Computed values

rev-vdW-DF2 run on HCHO adsorbate on Rh(100) finished: zero-point energy change on adsorption (ΔZPE) = 0.02 eV, net atoms-in-molecules (AIM) charge of the adsorbate = -0.52 e, work-function difference between the surface with and without the adsorbate, one adsorbate per 1.16 nm² = -0.20 eV, ω_max of the adsorbate (harmonic) = 2869 1/cm